AlRb3H6 (space group Fm-3m)
functional: r²SCAN
remark: doubtful
hole conductivity effective mass (directional harmonic mean): 1.988 m_e

Sn3Al2SiO11 (space group P1)
functional: HSE06+D3(BJ)
hole conductivity effective mass (directional harmonic mean): 2.901 m_e
highest zone-center phonon frequency of the computed cell: 1001 cm-1

Hg3Pb3S4Se2 (space group P3m1)
functional: r²SCAN
hole conductivity effective mass (directional harmonic mean): 0.215 m_e

GaAuSe2 (space group P1)
functional: rev-vdW-DF2
hole conductivity effective mass (directional harmonic mean): 0.660 m_e

CdBa2O3 (space group C2/c)
functional: r²SCAN
remark: doubtful
hole conductivity effective mass (directional harmonic mean): 2.149 m_e

SnMgCs2Te4 (space group I-42m)
functional: LDA
hole conductivity effective mass (directional harmonic mean): 0.459 m_e

LaBr2I (space group R-3m)
functional: vdW-DF-cx
hole conductivity effective mass (directional harmonic mean): 1.080 m_e

Zn2CaO3 (space group P63mc)
functional: r2SCAN+D4
hole conductivity effective mass (directional harmonic mean): 1.165 m_e

KHBr2 (space group R-3m)
functional: r²SCAN
hole conductivity effective mass (directional harmonic mean): 1.523 m_e

ZnMg2I6 (space group C2/m)
functional: LDA
remark: doubtful
hole conductivity effective mass (directional harmonic mean): 0.674 m_e

HgHfI6 (space group R-3)
functional: PBEsol
hole conductivity effective mass (directional harmonic mean): 0.641 m_e
polycrystalline shear modulus in the Voigt-Reuss-Hill approximation: 6.57 GPa
aggregate Young's modulus Y (VRH): 17.77 GPa
stiffness matrix element C11: 29.73 GPa
stiffness matrix element C12: 14.01 GPa

IrCsTe2 (space group R-3m)
functional: PBEsol
hole conductivity effective mass (directional harmonic mean): 0.765 m_e
polycrystalline shear modulus in the Voigt-Reuss-Hill approximation: 27.62 GPa
aggregate Young's modulus Y (VRH): 69.92 GPa
stiffness matrix element C11: 116.3 GPa
stiffness matrix element C12: 35.52 GPa